Within harmonic transition-state theory on RPBE//rev-vdW-DF2, the loss of one H atom from adsorbed BHOH to the Mo(321) surface, leaving BOH* and H* is found to have a lg(k_fwd/s⁻¹) at 200 °C of 12.0, a lg(k_fwd/s⁻¹) at 300 °C of 12.3, a lg(k_fwd/s⁻¹) at 400 °C of 12.4 and a log₁₀(k_−1/s⁻¹), reverse step, per site with θ = 1 for each reacting adsorbate, T = 300 °C of 8.6.
SiO_ads → O_ads + Si_ads on the (111) surface of rhodium was studied in harmonic transition-state theory on optB88-vdW//rev-vdW-DF2 (remark: the same calculation in rev-vdW-DF2 missed its lab check on barriers), where its lg(k_fwd/s⁻¹) at 200 °C equals 1.1, its lg(k_fwd/s⁻¹) at 300 °C equals 3.1, its lg(k_fwd/s⁻¹) at 400 °C equals 4.4, its log₁₀(k_−1/s⁻¹), reverse step, per site with θ = 1 for each reacting adsorbate, T = 300 °C equals 7.2 and its base-10 logarithm of the reactive sticking coefficient at 300 °C equals 0.0.
the loss of one O atom from adsorbed CHCHO to the Ru(0001) surface, leaving C2H2* and O* was studied in harmonic transition-state theory on rev-vdW-DF2 (remark: this method missed its lab check on barriers), where its lg(k_fwd/s⁻¹) at 200 °C equals 3.1, its lg(k_fwd/s⁻¹) at 300 °C equals 4.8, its lg(k_fwd/s⁻¹) at 400 °C equals 6.0 and its log₁₀(k_−1/s⁻¹), reverse step, per site with θ = 1 for each reacting adsorbate, T = 300 °C equals -5.1.
SiH2CH3_ads → SiHCH3_ads + H_ads on silicon-terminated CoSi2(111) was studied in harmonic transition-state theory on RPBE//rev-vdW-DF2, where its lg(k_fwd/s⁻¹) at 200 °C equals 11.2, its lg(k_fwd/s⁻¹) at 300 °C equals 11.4, its lg(k_fwd/s⁻¹) at 400 °C equals 11.5 and its log₁₀(k_−1/s⁻¹), reverse step, per site with θ = 1 for each reacting adsorbate, T = 300 °C equals 8.0.
Within harmonic transition-state theory on optB88-vdW//rev-vdW-DF2, the reaction Ir(MeCp)(chd)* → Ir(MeCp)* + chd* on Ir(111) (chd: 1,3-cyclohexadiene) (remark: the same calculation in rev-vdW-DF2 missed its lab check on barriers; the path may rise further; only an estimate, as no saddle converged) is found to have a lg(k_fwd/s⁻¹) at 200 °C of -0.4, a lg(k_fwd/s⁻¹) at 300 °C of 2.1, a lg(k_fwd/s⁻¹) at 400 °C of 3.9, a log₁₀(k_−1/s⁻¹), reverse step, per site with θ = 1 for each reacting adsorbate, T = 300 °C of -24.3 and a base-10 logarithm of the reactive sticking coefficient at 300 °C of -5.3.